First-principles data

1. ordered MgSi0.5Ge0.5O3 (P1, no. 1), neutral Mg-site vacancy (VMg) (4-fold site), 30-atom cell, from the pure elements: BLYP (remark: doubtful: it includes the strain energy of another functional's geometry) formation energy 5.8 eV
2. Pt2AgSe4 (P2/m, no. 10), neutral Pt-site vacancy (VPt) (site 2 of 3), 28-atom cell, from the pure elements: r²SCAN formation energy 2.2 eV
3. Lu2Si2O7 (P41212, no. 92), neutral O-site vacancy (VO) (site 2 of 4), 44-atom cell, from the pure elements: PBEsol+D3 (remark: doubtful: it includes the strain energy of another functional's geometry) formation energy 6.3 eV
4. Mg3Ni2Ga (Fd-3m), neutral Ga vacancy, 24-atom cell, from the pure elements: PBEsol formation energy 2.8 eV
5. MgPt3 (I4/mmm, no. 139), neutral antisite Pt on the Mg sublattice (PtMg), 32-atom cell, Mg-rich: MS0 (remark: doubtful: it includes the strain energy of another functional's geometry) formation energy 3.1 eV
6. Ta2VPd9 (P4/mmm), neutral Pd vacancy (site 3 of 4), 24-atom cell, from the pure elements: r²SCAN (remark: not the ground state; doubtful: it includes the strain energy of another functional's geometry) formation energy 1.9 eV
7. Ca2RhAl3 (P63/mmc, no. 194), neutral antisite Al on the Rh sublattice (AlRh), 36-atom cell, from the pure elements: r²SCAN-L (remark: doubtful: it includes the strain energy of another functional's geometry) formation energy 1.2 eV
8. Sn2Si2Ge3 (P1, no. 1), neutral Ge-site vacancy (VGe) (site 5 of 6), 42-atom cell, from the pure elements: PBEsol (remark: doubtful: a label or description may not fit the structure that was computed) formation energy 2.4 eV
9. Mg6IrPd2 (P-3m1), neutral Mg vacancy (next to 1 Ir, 3 Mg and 3 Pd), 36-atom cell, from the pure elements: rev-vdW-DF2 (remark: doubtful: it includes the strain energy of another functional's geometry) formation energy 0.4 eV
10. ordered PdTe1.25S0.75 (P3m1, no. 156), neutral Te-site vacancy (VTe) (site 2 of 5), 36-atom cell, from the pure elements: r²SCAN (remark: doubtful: it includes the strain energy of another functional's geometry) formation energy 0.5 eV
11. Mg2Pb5S5Se2 (Cm, no. 8), neutral antisite Se on the S sublattice (SeS) (site 4 of 5), 42-atom cell, from the pure elements: HSE06 formation energy 0.0 eV
12. HfTi5C3N3 (P4mm, no. 99), neutral Hf-site vacancy (VHf), 48-atom cell, from the pure elements: PBEsol formation energy 6.4 eV